Calculated properties

Calculations on orthorhombic Si2CSn(100) in Fmm2 (16.5 Å film) with HSE (remark: doubtful: it includes the strain energy of another functional's geometry) yield a γ_surf of 1.0 J/m².
Calculations on orthorhombic AlInBP3(010) in Imm2 (7.4 Å film) with GGA-PBEsol yield a γ_surf of 0.8 J/m².
With r2SCAN+rVV10, we obtain for the (10-10) surface of Ca2MgS3 in P-3m1 (10.1 Å film) a γ_surf of 1.3 J/m².
Calculations on tetragonal Co8Mn(001) in I4/mmm (3.5 Å film) with GGA-PBEsol yield a γ_surf of 2.8 J/m².